Simulation summary

| Compound | Symmetry | Case | Theory | Remark | ²⁷Al isotropic hyperfine coupling constant [MHz] | Axial hyperfine coupling constant b of ²⁷Al with A∥ = a + 2b [MHz] |
|---|---|---|---|---|---|---|
| w-aluminium nitride | - | C replacing N (CN), charge +2, spin 1/2, about Cs symmetry, nucleus: Al with 3 N at 1.85 to 1.88 Å and 1 C at 1.95 Å, 1.95 Å from the atom with the most spin | HSE06 | this charge is never the stable one; the ground state is unsure; the isotropic part lacks core polarization | -21.2 | -0.37 |
| α-Al2O3 | R-3c | vacancy of Al, charge +1, spin 1, about C1 symmetry, nucleus: Al with 6 O at 1.84 to 1.96 Å, 1.91 Å from the atom with the most spin | PBEsol on HSE06 geometries | the state is in doubt; the isotropic part lacks core polarization | -8.00 | 0.49 |